Simulation summary

Task: estimate the r2SCAN+rVV10 on rev-vdW-DF2 geometries result for an ordered monolayer of the carboxylic acid C3H6O2 (R-COOH → RCOO* + ½ H2, R = ethyl) on clean copper (111) surface (3.64 × 10¹⁴ molecules/cm², 1 per cell) (remark: this kind of calculation missed its lab check; such changes were mostly too negative).
Answer: work function shift relative to the uncoated surface -1.06 eV

Task: estimate the DFT-r2SCAN result for an O atom (bonded to 2 Ga and 1 Zn; 3.97 Å from the defect) at interstitial H (charge +1; as a hydroxyl; nearest metals Ga at 2.4 Å, Ga at 2.5 Å, Ga at 2.8 Å, Ga at 2.8 Å and In at 3.2 Å) in amorphous indium gallium zinc oxide with an atomic ratio of In:Ga:Zn = 2:3:1 (remark: such values missed their lab check; a learned potential made the glass).
Answer: electric quadrupole coupling constant C_Q of the O-17 nucleus 3.84 MHz and η_Q 0.47

Task: estimate the DFT-HSE06 result for Y2AlGe3 (space group Pnma) (at the r2SCAN equilibrium geometry, lattice constants ordered b < a < c).
Answer: average Fermi velocity 5.43 ×10⁵ m/s

Task: estimate the LAK on r2SCAN geometries result for an In atom (neighbours O at 2.08, 2.09, 2.18, 2.21 and 2.46 Å; nearest metal Zn at 2.99 Å; 2.4 Å from the defect) at an O vacancy (charge +1; the missing O was bonded to 4 In; nearest metals In at 1.7 Å, In at 2.2 Å, In at 2.3 Å, In at 2.4 Å and Zn at 3.7 Å) in amorphous indium gallium zinc oxide with an atomic ratio of In:Ga:Zn = 5:1:6 (remark: not checked against measurements; a learned potential made the glass; it may ionize in a larger cell; the isotropic part lacks core polarization; this form is never the stable one in HSE06).
Answer: a_iso(¹¹⁵In) 401 MHz, A_min(¹¹⁵In) (hyperfine principal value of smallest magnitude) 393 MHz, intermediate-magnitude principal value of the ¹¹⁵In hyperfine tensor 396 MHz and strongest principal hyperfine coupling to the indium-115 nucleus 416 MHz

Q: What does HSE06-D3(BJ)//r2SCAN+rVV10 give for the ligand transfer F* + BCl3 → Cl* + BFCl2, which hands Cl to a top Y atom (originally bonded to 8 F) on YF3 (010) surface (surface unit cell of 1.66 nm²) (remark: r2SCAN+rVV10 missed its lab check on barriers; a lower path may exist; the saddle may be that of another motion)?
A: The energy barrier from the adsorbed state is 0.24 eV, the saddle-point energy relative to the separated reactants is -0.74 eV, the reverse activation barrier relative to the adsorbed products is 0.11 eV and the overall barrier including desorption (largest rise from any state to a later one) is 0.44 eV.

Task: estimate the transition-state theory on optB88-vdW//r2SCAN+rVV10 result for W(CO)6 adsorbed on a full inhibitor layer of (dimethylamino)trimethylsilane (bound by SiMe3(NMe2) + H* → SiC3H9* + C2H7N; 2.7 per nm²), less one molecule per cell, on amorphous Al2O3 with 7.2 OH per nm² (1.11 nm² cell) (remark: not checked against measurements; one patch of a glass that a learned potential made; the slab has a lower form; with estimated vibrations).
Answer: Arrhenius desorption activation energy of the intact molecule at 250 °C 0.75 eV, log10[k_des,mol (s⁻¹)] at 150 °C 7.6, log10[k_des,mol (s⁻¹)] at 250 °C 9.3 and log10[k_des,mol (s⁻¹)] at 350 °C 10.5

Q: What does scalar-relativistic r2SCAN give for an isolated neutral Tc–Sn atom pair (lowest-energy spin-unrestricted solution found)?
A: The mean-square total spin ⟨S²⟩ at a distance of 2.4 Å is 4.52.

Task: estimate the DFT-r2SCAN result for an O atom (bonded to 4 In; 3.02 Å from the defect) at an O vacancy holding one H (charge +1; as H on metal; the missing O was bonded to 1 In, 1 Ga and 1 Zn; nearest metals Zn at 1.7 Å, In at 2.1 Å, Ga at 2.5 Å, Ga at 3.0 Å and Zn at 3.6 Å) in amorphous indium gallium zinc oxide with an atomic ratio of In:Ga:Zn = 2:1:1 (remark: such values missed their lab check; a learned potential made the glass; includes a lasting rearrangement of the glass).
Answer: electric quadrupole coupling constant C_Q of the O-17 nucleus -1.55 MHz and η_Q 0.84

Task: estimate the LAK on r2SCAN geometries result for an O atom (bonded to 1 In and 3 Zn; 3.27 Å from the defect) at an O vacancy holding one H (charge -1; as H on metal; the missing O was bonded to 1 In and 3 Zn; nearest metals Zn at 1.5 Å, Zn at 2.0 Å, Zn at 2.1 Å, In at 2.1 Å and In at 3.5 Å) in amorphous In-Zn-O with In:Zn = 1:3 (remark: such values missed their lab check; a learned potential made the glass; it may ionize in a larger cell; metals trap two of the electrons, and in HSE06 such forms are almost never as stable as charge +1).
Answer: electric quadrupole coupling constant C_Q of the O-17 nucleus 2.87 MHz

Q: What does HISS give for a Si dangling bond (backed by two Si and one O) near the interface of SiO2 on Si0.75Ge0.25(001) strained to Si (0.7 Å into the Si0.75Ge0.25 from interface 2, total charge 0, reaction: Si• + HF → Si-F + H) (remark: one path at one site in one model; the released atom ends up bonded, not free; not checked against measurements)?
A: The forward reaction barrier is 1.02 eV, the energy of the transition state relative to the final state is 1.75 eV and the reaction energy ΔE_r (E_FS − E_IS) is -0.74 eV.

Q: What does rev-vdW-DF2//r2SCAN+rVV10 give for the reaction Ru(C6H6)(chd) → C12H13Ru* + H* (by C-H scission; Ru(C6H6)(chd) = (benzene)(1,3-cyclohexadiene)ruthenium) at a full inhibitor layer of acetylacetone (enol) (bound by Hacac → C5H7O2* + ½ H2; 2.5 per nm²) on pristine Ru(0001) (1.57 nm² surface unit cell) (remark: not checked against measurements; an unconfirmed saddle; the inhibitors move aside, over an unknown barrier)?
A: The ΔE‡ relative to the separated reactants is 0.44 eV, the reaction barrier from the adsorbed state is 1.20 eV and the increase in TS energy caused by the inhibitor, relative to the uninhibited surface, each at its best site is 3.06 eV.

Q: What does harmonic transition-state theory on r2SCAN+rVV10//rev-vdW-DF2 give for the decomposition of surface-bound NHN to surface-bound N2 and hydrogen adatom on Rh(211) (remark: the same calculation in rev-vdW-DF2 missed its lab check on barriers; the barrier may be far too high, as the path may not begin at the reactant's lowest pose; the slab's lower magnetic state isn't used)?
A: The 200 °C forward rate constant, log10(k/s⁻¹) is 5.6, the 300 °C forward rate constant, log10(k/s⁻¹) is 7.1, the 400 °C forward rate constant, log10(k/s⁻¹) is 8.2 and the log10 k_b (s⁻¹ per site, unit coverages) at 300 °C is -0.8.

Task: estimate the DFT-r2SCAN result for silver segregated at the Cu(111)∥Al-terminated wz-AlN(0001) coincidence interface (substitution at the most open Cu site, coverage one solute per 0.72 nm², 13 and 9 surface cells matched, relative rotation 13.9°, AlN strained -2.2% and -2.2%) (remark: not checked against measurements; an idealized interface, with no sites tried inside the AlN).
Answer: segregation energy relative to a substitutional site in bulk Cu (negative = favorable segregation) -0.27 eV

Task: estimate the r2SCAN-D4/SMD//B3LYP-D4 result for the reaction CH3C(O)OOH + GeH(OH)(GeH3)2 → CH3COOH + Ge(OH)2(GeH3)2 in aqueous solution (1 M in pure H2O, no dissociation, no explicit solvent waters) (remark: checked against only a few measurements).
Answer: Δ_rG(25 °C) -366.3 kJ mol⁻¹

Q: What does transition-state theory on rev-vdW-DF2//r2SCAN+rVV10 give for TaCl5 adsorbed on pristine W(110) (1.13 nm² surface unit cell) (remark: this method missed its lab check on desorption)?
A: The Arrhenius desorption activation energy of the intact molecule at 250 °C is 3.96 eV, the log10[k_des,mol (s⁻¹)] at 150 °C is -29.6, the log10[k_des,mol (s⁻¹)] at 250 °C is -20.6, the log10[k_des,mol (s⁻¹)] at 350 °C is -14.5 and the log10[k_des,mol (s⁻¹)] at 450 °C is -10.1.

Task: estimate the HSE06+rVV10 on r2SCAN+rVV10 geometries result for lone Ag atom on a free-standing 1H-MoS2 sheet, one layer thick, with Re substituting for one Mo (remark: the same calculation in r2SCAN+rVV10 missed its lab check).
Answer: adsorption energy at the most stable site, relative to the isolated atom (positive = bound) 0.83 eV, transition-state energy relative to the isolated atom, for passage through the sheet 4.14 eV, energy change from an adatom on the pristine sheet to the most stable site -0.11 eV and energy relative to an adatom on the pristine sheet at the transition state for passing through 4.86 eV